Sc5Sn2Sb2 [No. 64] | r2SCAN | computed E_g (with SOC): 0.00 eV
TiTaAl [No. 62] | r2SCAN | computed E_g (with SOC): 0.00 eV
ordered In0.125Al0.875N [No. 8] | HSE06 | computed E_g (with SOC): 4.52 eV
Ca3Pd4Sn2P2 [No. 164] | r2SCAN | computed E_g (with SOC): 0.00 eV
CoRhTe6 [R-3] | HSE06 | computed E_g (with SOC): 0.00 eV
Au3InBiSb [No. 11] | HSE06 | computed E_g (with SOC): 0.00 eV
Hf6AgAs2 [No. 189] | r2SCAN | computed E_g (with SOC): 0.00 eV
Li2IrPdN [No. 123] | r2SCAN | computed E_g (with SOC): 0.00 eV
La3AuAl3Ge2 [No. 189] | r2SCAN | computed E_g (with SOC): 0.00 eV
PtTi3N2 [No. 194] | r2SCAN | computed E_g (with SOC): 0.00 eV
Ba8Hf3Sb4O24 [I4/mmm] | HSE06 | computed E_g (with SOC): 5.22 eV
Y5SbSe5 [No. 12] | HSE06 | computed E_g (with SOC): 0.00 eV
Pd3Sn2Te2 [No. 14] | HSE06 | computed E_g (with SOC): 0.00 eV
NbPd4Pt2 [No. 1] | r2SCAN | computed E_g (with SOC): 0.00 eV
YBi2 [No. 62] | r2SCAN+rVV10 | computed E_g (with SOC): 0.00 eV
Y3US6 [P21/m] | r2SCAN | computed E_g (with SOC): 0.12 eV
Ba6Bi6O17 [No. 71] | HSE06 | computed E_g (with SOC): 0.00 eV
Sr2CuAuAs2 [No. 187] | HSE06 | computed E_g (with SOC): 0.00 eV
Hg3PaCl6 [C2/m] | r2SCAN+rVV10 | computed E_g (with SOC): 0.00 eV
ditantalum silicide [No. 62] | r2SCAN | computed E_g (with SOC): 0.00 eV; vs lab value: Ta2Si (I4/mcm): band gap = 0 eV (metallic, no gap)
Cs3NaPu2Cl9 [No. 164] | r2SCAN+U | computed E_g (with SOC): 0.00 eV
Ca2RhIr3P4 [No. 115] | HSE06 | computed E_g (with SOC): 0.00 eV
Sc5PTe5 [C2/m] | HSE06 | computed E_g (with SOC): 0.00 eV
Ta4CuGe [No. 97] | r2SCAN | computed E_g (with SOC): 0.00 eV
YMg2Au [No. 216] | r2SCAN | computed E_g (with SOC): 0.00 eV
Cu3AuZn2 [No. 15] | r2SCAN | computed E_g (with SOC): 0.00 eV
Ta5Mn4Fe [No. 123] | r2SCAN | computed E_g (with SOC): 0.00 eV
LaYAg2Pb2 [No. 156] | HSE06 | computed E_g (with SOC): 0.00 eV
CrSnV3Te8 [No. 160] | r2SCAN+rVV10 | computed E_g (with SOC): 0.00 eV
TaPd2Se3 [P21/m] | HSE06 | computed E_g (with SOC): 0.00 eV
Hf3Ni4As4 [No. 6] | HSE06 | computed E_g (with SOC): 0.00 eV
Sr5PdPt [No. 11] | r2SCAN | computed E_g (with SOC): 0.00 eV